Simulation summary

Crystal; Symmetry; Case; Theory; Remark; Result
NF₃ adsorption on Si(100)-2×1 with a single F on each atom of every dimer; -; 0.85 intact molecules per nm²; r2SCAN+rVV10; at best metastable, as a reacted form is lower in r2SCAN+rVV10; "shortest nonbonded distance from adsorbate N to surface F 2.84 Å; largest change in F-N bond length on adsorption 0.042 Å"
saturated AlN(10-10) with one Al–NH₂ bond per topmost Al and one N–H bond per topmost N; -; "band of the rock of CH3 bonded to N (mixed with the rock of CH3 bonded to C; the higher in wavenumber of 2 such; 3 modes per cell) at the reacting site after the step N-H* + Hf(NEtMe)4 → N-Hf(NEtMe)3* + HNEtMe, cell area 0.9 nm²"; rev-vdW-DF2; "not checked against measurements; the product may have lower forms"; infrared intensity (per cell, field normal to the surface) 4.4 km/mol
SiO₂-covered Si(001) strained by 1.5% in biaxial compression; -; "O atom (bonded to 1 Si at 1.53 Å; 0.0 Å from the defect's centre; 5.4 Å into the amorphous SiO2 from the interface) at an O dangling bond (backed by one Si) (charge -1; 5.4 Å into the amorphous SiO2 from the interface) in a stack"; HSE06 ΔSCF; "atoms' shifts narrowly missed their lab check; one small model of the interface"; core-level O 1s binding-energy shift (relative to the mean line inside the amorphous SiO2 without the defect) -5.46 eV
Mo substituting for Ni at the (101) twin boundary in MnP-type NiSi; -; 0.99 solute atoms per nm²; r2SCAN; "not checked against measurements; a lower structure may exist"; segregation energy from the same sort of site in bulk NiSi (negative if bound) (most stable site) -0.23 eV
monolayer of MoS2, then modified (S replaced by 2 O: 2.9 per nm²); -; recoil ejection of MoO from the surface, outward normal recoil direction for the entire MoO unit, held by 1 Mo-S and 3 Mo-O bonds to the surface, Mo 1.53 Å below the uppermost atom, 1.40 nm² slab at 0 K; r2SCAN; -; mean Bader charge of the S bonded to it (before the kick) -0.69 e
interstitial chlorine just below the ruthenium (10-10) surface; -; 1.4 chlorine atoms per nm², in the most stable of the sites lying 2.15 to 4.3 Å under the surface; r2SCAN+rVV10 on rescaled rev-vdW-DF2 geometries; "the same calculation in rev-vdW-DF2 missed its lab check on pure metals; metastable, as a structure with a displaced host atom lies over 1 eV lower"; "absorption energy (Cl taken from gaseous HCl minus ½ H2, negative if exothermic) 7.39 eV; energy relative to Cl on the surface 9.22 eV"
Si–N scission of a water-solvated silicon nitride cluster (Si(NH₂)F₂-NHSiH₃) by H₃PO₄ in combination with the H₃O⁺ cation; -; extra explicit H2O: 3, etchant: 1 mol/L, preassociated, mechanism: associative; ωB97M-V/C-PCM//B3LYP-D4; this method missed its lab check; "Gibbs energy of the fourth intermediate relative to the separated reactants (adduct, 25 °C) -66.2 kJ/mol; Gibbs energy of the fifth transition state relative to the separated reactants (Si-N breaks, 25 °C) -16.2 kJ/mol; Gibbs energy of the product complex relative to the separated reactants (25 °C) -90.0 kJ/mol"
cubic Y₂O₃; -; N(O)-Si(Y), q = +2, 6-fold coordinated Y site, host Y–O bond lengths 2.25–2.33 Å; r2SCAN; -; "Bader charge of Y (one atom 3.8 Å from the defect's centre) 2.21 e; Bader charge of Y (one atom 3.9 Å from the defect's centre) 2.21 e; Bader charge of O (one atom 4.6 Å from the defect's centre) -1.47 e; Bader charge of O (one atom 4.7 Å from the defect's centre) -1.47 e"
the reaction CH3CNHCH* → CH3CNCH* + H* on Co/Si-terminated CoSi2(110); -; -; RPBE//rev-vdW-DF2; -; activation barrier from the adsorbed reactant 1.34 eV
3C-SiC; F-43m; Fe on Si's site, 3C polytype, charge +2, spin 1, about Td symmetry, nucleus: C with 4 Si at 1.88 to 1.90 Å, 4.74 Å from the atom with the most spin, mean of 12 alike; DD-PBE0 on HSE06 geometries; may be spin-contaminated; "isotropic ¹³C hyperfine coupling a 0.49 MHz; axial ¹³C hyperfine coupling b (A∥ = a + 2b) -0.50 MHz; net spin on the atom (in its Voronoi cell) -0.012 electrons"
amorphous-phase SnO₂; -; one He atom, lowest-energy interstitial site of one cell, centre 2.41 Å from the nearest pristine host atom, shortest contact with the host He···O 2.47 Å; r2SCAN+rVV10; "not checked against measurements; a learned potential made the glass"; "solution energy (from the free gas, negative if bound) 0.11 eV; zero-point correction to the solution energy 0.05 eV"
TiC; No. 225; O trapped at a vacancy of C; r2SCAN+rVV10 on rescaled r2SCAN geometries; not checked against measurements; "log10 of the vacancies per host atom needed to trap half of the O (100 °C) -57.7; log10 of the vacancies per host atom needed to trap half of the O (400 °C) -31.7; log10 of the vacancies per host atom needed to trap half of the O (800 °C) -19.7"
gaseous Ge(SiMe3)Cl3; -; name: trichloro(trimethylsilyl)germane; binary-encounter-Bethe (BEB) theory on Hartree-Fock orbitals with an ωB97M-V threshold; this method missed its lab check; peak total electron-impact ionization cross section 23.3 Å²
InGaZnO₄ (R3m) containing 1.4×10²¹ cm⁻³ of Ce_Zn defects (11.1% of Zn sites); -; crystal with separate Ga and Zn layers, neutral dopants in a periodic supercell, undoped r2SCAN lattice parameters, without SOC; TASK on r2SCAN geometries; not checked against measurements; "band velocity relative to the undoped band's (corrected for the array's band folding, at the Fermi surface) 0.97; spectral weight kept by the unfolded band (at the Fermi surface) 90 %; share of the band on Ce (at the Fermi surface) 5.2 %; share of the band on the replaced atom before doping (at the Fermi surface) 0.8 %"
amorphous InGaZnO_x (In/Ga/Zn molar ratio 1/4/1); -; "Ga atom (bonded to 4 O; 3.49 Å from the defect) at an O vacancy holding one H (charge -1; as H on metal; the missing O was bonded to 1 In and 2 Ga; nearest metals In at 1.8 Å, Ga at 1.8 Å, Ga at 2.4 Å, Ga at 3.2 Å and Ga at 3.3 Å)"; r2SCAN; "such values missed their lab check; a learned potential made the glass; metals trap two of the electrons, and in HSE06 such forms are almost never as stable as charge +1"; "quadrupole coupling C_Q of ⁷¹Ga 14.6 MHz; field-gradient asymmetry η 0.50"
gas-phase reaction Ti(OH)₃Cl + H₂O → Ti(OH)₄ + HCl; -; -; ωB97M-V//ωB97X-D3(BJ); this method missed its lab check on transition metals' reaction enthalpies; "reaction enthalpy at 298 K 29.6 kJ/mol; Gibbs energy of reaction at 100 °C and 1 bar 31.5 kJ/mol; Gibbs energy of reaction at 200 °C and 1 bar 31.8 kJ/mol; Gibbs energy of reaction at 300 °C and 1 bar 31.9 kJ/mol; Gibbs energy of reaction at 400 °C and 1 bar 31.8 kJ/mol"
surface reaction SiH₃N(CH₃)₂* → SiH₂N(CH₃)₂* + H* over IrSi(011), Si-terminated, axes b < a < c, with a preadsorbed Ir density of 19.1 per nm²; -; surface cell area 1.57 nm²; harmonic transition-state theory on optB88-vdW//rev-vdW-DF2; "the same calculation in rev-vdW-DF2 missed its lab check on clean surfaces' barriers; it may split as it lands; the saddle is mainly another motion than the bond's breaking; may be too fast, as any rise to the separated fragments isn't counted"; "log10 of the forward rate constant in s⁻¹ (200 °C) 11.4; log10 of the forward rate constant in s⁻¹ (300 °C) 11.5; log10 of the forward rate constant in s⁻¹ (400 °C) 11.6"
Au diffusion along the coincidence interface of Cu(111) with Si-terminated 3C-SiC(111); -; matched at 13:9 surface cells, rotated by 13.9°, SiC strained by -1.4% and -1.4%; PBEsol; "the same calculation in r2SCAN missed its lab check; an idealized interface"; "migration barrier of the pair of substitutional Au and a vacancy on Cu sites (along [-101]) 0.91 eV; migration barrier of the pair of substitutional Au and a vacancy on Cu sites (along [1-21]) 0.91 eV"
α-cristobalite SiO₂(101) surface with 4.9 single silanol groups/nm²; -; "reaction O-Si(NMe2)3* + H2O → O-Si(NMe2)2(OH)* + HNMe2 (co-reactant's ligand exchange; following O-H* + Si(NMe2)4 → O-Si(NMe2)3* + HNMe2; the grafted Si is bonded to one O of the surface), 1.63 nm² supercell"; HSE06-D3(BJ)//r2SCAN+rVV10; -; "theoretical gap of the thin slab with its surface states (before the step) 5.31 eV; highest occupied level of the slab (before the step, relative to vacuum) -6.05 eV; lowest unoccupied level of the slab (before the step, relative to vacuum) -0.75 eV; theoretical gap of the thin slab with its surface states (after the step, with any gaseous product gone) 4.53 eV; highest occupied level of the slab (after the step, with any gaseous product gone, relative to vacuum) -5.71 eV; lowest unoccupied level of the slab (after the step, with any gaseous product gone, relative to vacuum) -1.18 eV"
β-Ga₂O₃; -; C(O)-Fe(Ga), charge +3, spin 2, on the Ga site with 6 O at a mean 2.00 Å and the O site with 3 Ga at a mean 1.87 Å, about Cs symmetry, nucleus: C with 3 O at 1.29 Å and 1 Fe at 2.49 Å, part of the defect, 2.49 Å from the atom with the most spin; PBEsol on HSE06 geometries; -; "isotropic ¹³C hyperfine coupling a -0.87 MHz; axial ¹³C hyperfine coupling b (A∥ = a + 2b) 0.76 MHz; net spin on the atom (in its Voronoi cell) -0.002 electrons"
bare rutile TiO2(110); -; ordered monolayer of the carboxylic acid C8H8O2 (R-COOH → RCOO* + H*, R = benzyl, H* on a surface anion), 2.61 molecules per nm², 1 per cell; rev-vdW-DF2; "this kind of calculation missed its lab check; sensitive to the slab's thickness; such tilts were far too large"; tilt of the tails from the surface normal 74 degrees
the aqueous half-reaction [WO2F3(OH)]²⁻ + H⁺ + e⁻ ⇌ [WOF3(OH)2]²⁻; -; -; PBE0-D3(BJ)/SMD//B3LYP-D4 with no outer waters; "the same calculation in ωB97M-V/SMD missed its lab check; the method's mean absolute error on like measurements is 0.38 V"; standard reduction potential vs SHE -0.59 V
Ge; -; N(Ge)-Oᵢ, at the measured lattice, charge +1, Cs symmetry, local vibrational mode: the 2nd highest of 5; RPBE; -; harmonic wavenumber (64-site cell, one k-point) 510 cm-1
GaN; -; Mn(Ga)-Nᵢ, charge -1, Cs symmetry, atom: the defect's N, with 1 N, 2 Ga and 1 Mn as neighbours; r2SCAN; -; "single-atom (Einstein) wavenumber (stiffest axis, with all other atoms held) 896 cm-1; single-atom (Einstein) wavenumber (middle axis, with all other atoms held) 539 cm-1; single-atom (Einstein) wavenumber (softest axis, with all other atoms held) 476 cm-1"